Task: estimate the BEEF-vdW result for In at the Zn position (In_Zn) (site 3 of 3) in Zn5Pd4Sr2 (Fmmm) (1 in 15) (remark: doubtful: it includes the strain energy of another functional's geometry).
Answer: ΔE_sub 0.3 eV

Q: What does GGA-PBEsol give for Cl at the O position (Cl_O) (4-fold site) in NaUO3 (sodium uranate(V)) (Pnma) (1 in 24) (remark: doubtful)?
A: The ΔE_sub is 3.2 eV.

Task: estimate the vdW-DF2 result for Pd substituting for Ge in Hf3Ge2 (P4/mbm) (1 in 12) (remark: doubtful: it includes the strain energy of another functional's geometry).
Answer: ΔE_sub 0.3 eV

Task: estimate the revTPSS result for Se at the P position (Se_P) in ordered Ga0.75Al0.25P (I-42m) (1 in 16) (remark: doubtful: it includes the strain energy of another functional's geometry).
Answer: ΔE_sub 0.7 eV

Q: What does HSE give for Zr substituting for Ta in TiTaV2Ge2 (P4mm) (1 in 4)?
A: The ΔE_sub is -0.7 eV.

Task: estimate the MS-B86bl result for S at the P position (S_P) (site 1 of 3) in ordered Ga0.4Al0.6P (I-4m2) (1 in 25) (remark: doubtful: it includes the strain energy of another functional's geometry).
Answer: ΔE_sub 0.6 eV

Task: estimate the HSE result for Al at the Ge position (Al_Ge) in Cu2K2GeS4 (P2/c) (1 in 4) (remark: doubtful: it includes the strain energy of another functional's geometry).
Answer: ΔE_sub -1.1 eV

Q: What does HSE give for Sb substituting for Ge in Mn2Ge (P63/mmc) (1 in 12) (remark: doubtful: it includes the strain energy of another functional's geometry)?
A: The ΔE_sub is 0.6 eV.